First-principles data

LaY2C6 (C2/m) was studied in DFT-r2SCAN, where its imaginary part of the interband dielectric function at 3 eV equals 0.90 and its imaginary part of the interband dielectric function at 5 eV equals 2.4.

Zr4IrC2 (Cmcm) was studied in DFT-r2SCAN, where its imaginary part of the interband dielectric function at 0.5 eV equals 71, its imaginary part of the interband dielectric function at 0.75 eV equals 59, its imaginary part of the interband dielectric function at 1 eV equals 37, its imaginary part of the interband dielectric function at 1.25 eV equals 26, its imaginary part of the interband dielectric function at 1.5 eV equals 23 and its imaginary part of the interband dielectric function at 2 eV equals 15.

Zr4BN2 (Cmcm) was studied in DFT-r2SCAN, where its imaginary part of the interband dielectric function at 3 eV equals 12 and its imaginary part of the interband dielectric function at 5 eV equals 8.4.

Y3Ni2Sn4 (C2/m) was studied in DFT-r2SCAN, where its imaginary part of the interband dielectric function at 0.5 eV equals 36, its imaginary part of the interband dielectric function at 0.75 eV equals 29, its imaginary part of the interband dielectric function at 1 eV equals 24, its imaginary part of the interband dielectric function at 1.25 eV equals 25, its imaginary part of the interband dielectric function at 1.5 eV equals 20 and its imaginary part of the interband dielectric function at 2 eV equals 15.